First-principles data

| crystal | symmetry | system | method | remark | result | observed |
|---|---|---|---|---|---|---|
| Sc₁₁Ta₃O₂₄ (scandium tantalum oxide) | P1, No. 1 | - | DFT (r2SCAN) | - | volume 11.4 Å³/atom | - |
| ZB GaAs | - | - | hybrid DFT (HSE06) | - | calculated band gap 1.36 eV | band gap = 1.35 eV (ZnS type, 298 K) |
| RaMn2P2 | I4/mmm | - | hybrid DFT (HSE06) | - | calculated least direct gap 1.32 eV | - |
| Ni₇Ru intermetallic | Fm-3m, No. 225 | - | OFR2 | - | density 9.79 g/cm³; states at Fermi level 1.55 per eV per atom | - |
| Ga3Al8BiP12 | P1 | - | DFT (r2SCAN) | - | electronic permittivity by r2SCAN 9.34 | - |
| Cs₁₂Hg₁₁GeSb₁₂Se₃₆(11-1) slab | Cm, No. 8 | - | DFT (r2SCAN) | - | surface energy 0.14 J/m2 | - |
| Y₅P₄S | I4/mmm, No. 139 | - | r2SCAN+rVV10 | - | bulk modulus 94 GPa | - |
| NbMo₂O₈ (niobium molybdenum oxide) | P-3m1, No. 164 | - | DFT (r2SCAN) | the magnetic order is undecided | largest atomic moment 0.14 μB; magnetisation 0.04 T; size of the spin polarisation at Fermi level 30 % | - |
| Bi2TeS5 | P21/m | - | hybrid DFT (HSE06) | - | calculated band gap 2.21 eV | - |
| GdTiO3 | Pnma | (100) surface | RPBE | - | adsorption energy of H by RPBE -0.82 eV; adsorption energy of N by RPBE -1.58 eV; adsorption energy of H less that of N by RPBE 0.76 eV | - |
| Gd(OH)2Cl | P21/m | - | DFT (r2SCAN) | - | largest atomic moment 6.89 μB; magnetisation 0.00 T; lead of parallel spins over the best other order -1 meV per magnetic atom | - |
| CeGa₂ intermetallic | P6/mmm, No. 191 | - | DFT (r2SCAN) | - | elongation of the equilibrium shape 1; flatness of the equilibrium shape 1.05; mean surface energy of the equilibrium shape 1.05 J/m²; formation energy of a 5 nm particle -0.527 eV per atom; sphericity of the equilibrium shape 0.91 | - |
| Bi3AsSe3 | P21/m | - | r2SCAN+rVV10 | - | net moment 0.00 μB/atom | - |
| BeP₂ (beryllium phosphide) | C2/c, No. 15 | - | hybrid DFT (HSE06) | - | calculated band gap 1.54 eV | - |
| Ta₃Si (tantalum silicide) | P4₂/n, No. 86 | C at an interstitial site (Cᵢ) | DFT (r2SCAN) | - | binding energy of one added C atom -0.11 eV; volume that one added C atom takes up 5.6 Å³; change of the cell's net moment with one C atom added 0.00 μB | - |
| GeSeS | P2₁/c, No. 14 | - | r2SCAN+rVV10 | - | volume 26.1 Å³/atom | - |